According to vdW-DF-C09, LaCuIn (#194) has a mean density of states in a window of roughly ±0.2 eV centred on EF of 0.803 states/eV per atom.

According to LDA, MgHfO3 (R3c) has an atomic volume of 11 Å3/atom.

At the LDA level, SnSi4C (#44) (at 8 GPa) shows a computed energy band gap of 0.0 eV.

According to vdW-DF-C09, FeRhPt4 (#38) (remark: doubtful: it includes the strain energy of another functional's geometry) has an enthalpy of formation of -0.1 eV per atom.

At the PBEsol level, WMoSiGe3 (Cm) shows a softest optical mode frequency at q = 0 (negative if unstable) of 125.7 cm-1, a λep of 0.168 and a 300 K electron mean free path of 15.48 nm.

At the HSE06 level, CsTlLi2Sn2S4 (#8) (remark: doubtful: it relaxed to a cell whose proportions differ from the given one's by over 8%) shows a computed lowest direct bandgap of 2.034 eV and a directional harmonic mean hole mass ⟨1/mh*⟩⁻¹ of 1.263 m0.

At the mBEEF level, MgHg2Zn2Se5 (#119) shows an enthalpy of formation of -0.6 eV per atom.

According to HSE06, Hf2CSb (#194) has a mean density of states in a window of roughly ±0.2 eV centred on EF of 0.377 states/eV per atom.

At the TASK level, CsNa2SbO4 (#121) (remark: doubtful) shows a directional harmonic mean hole mass ⟨1/mh*⟩⁻¹ of 2.024 m0.

According to LDA, ZrTaSi (#129) has a mean density of states in a window of roughly ±0.2 eV centred on EF of 0.450 states/eV per atom.

According to PBEsol, LiCrSe2 (R3m) has a softest optical mode frequency at q = 0 (negative if unstable) of 127.5 cm-1.

According to PBEsol, Sc3HfAl8 (#156) has an enthalpy of formation of -0.5 eV per atom.

According to HSE06+BSE, HfSnO4 (#65) (-2.25% biaxial strain in the (100) plane) has a n(589 nm) with excitonic effects of 2.059.

According to HSE06, ScYAl2N4 (#10) (on the lattice of ScInAl2N4) has a computed lowest direct bandgap of 1.666 eV.

At the TPSS level, MgZn4Te5 (#166) shows a computed energy band gap of 0.0 eV.

According to LDA, Ba4N2FI (#166) has a directional harmonic mean hole mass ⟨1/mh*⟩⁻¹ of 2.350 m0.

According to HSE06, InAlN2 (P3m1) (-0.8% uniaxial strain along [1-100]) has a computed energy band gap of 2.1 eV. As measured, Al0.5In0.5N (alloy, wurtzite, P63mc) has an optical gap of 2.56 eV (film, sputtered on sapphire, degenerate n-type 10^20-10^21 cm-3, Burstein-Moss shifted).

According to PBEsol, CaAuAgIn (F-43m) (remark: without LO-TO splitting) has a highest phonon wavenumber at q = 0 (without LO–TO splitting) of 205 cm-1.

At the HSE06 level, TaNb3As4P4 (#1) shows a computed energy band gap of 0.0 eV.

At the HSE06 level, LaYAuZn (#216) shows an atomic volume of 25 Å3/atom.

At the HSE06 level, Fe2CoNi3 (#10) (on the lattice of Fe2CoPt3) (remark: doubtful: the cell isn't fully relaxed) shows a net magnetization of 1.9 μ_B/atom.

According to PBEsol, HfV5 (P-3m1) (remark: without LO-TO splitting) has a highest phonon wavenumber at q = 0 (without LO–TO splitting) of 259 cm-1.

At the r²SCAN level, In2Ga3AsBi4 (#160) shows a softest optical mode frequency at q = 0 (negative if unstable) of 22.15 cm-1.

At the r²SCAN level, Mg3Y (#221) shows a mean density of states in a window of roughly ±0.2 eV centred on EF of 0.798 states/eV per atom, an average Fermi velocity of 4.970 10⁵ m/s, a direction-averaged Drude plasma frequency of 5.000 eV and a ⟨ρλ⟩ (orientational average) of 11.62 10⁻¹⁶ Ω m².

According to HSE06, IrNiCu (#107) has an enthalpy of formation of 0.2 eV per atom.

According to PET-OMat-S (machine-learned potential), Zr4W (#87) has a bulk modulus K of 88 GPa.

According to HSE06, Zn2STe (#156) (-1.2% biaxial strain in the (11-20) plane) has an atomic volume of 24 Å3/atom.

According to r²SCAN, fluorite-type PtSn2 has an enthalpy of formation of -0.4 eV per atom.

At the r²SCAN level, BaSr3Pd (#107) (remark: doubtful) shows a phonon-induced electrical resistivity parallel to the basal plane at 300 K of 61.55 uOhm cm, a phonon-limited resistivity along the c axis at 300 K of 45.15 uOhm cm, a λep of 0.147 and a 300 K electron mean free path of 10.89 nm.

According to HSE06, LaPtIn3 (#107) (+2% biaxial strain in the (001) plane, other dimensions held) has a computed energy band gap of 0.0 eV.

According to PBEsol, Rb2LiBi (#63) (+2% biaxial strain in the (001) plane) (remark: without LO-TO splitting) has a highest phonon wavenumber at q = 0 (without LO–TO splitting) of 400 cm-1.

At the DD-r2SCANH+SOC level, Au2GaAlO4 (#51) shows a computed energy band gap of 1.5 eV.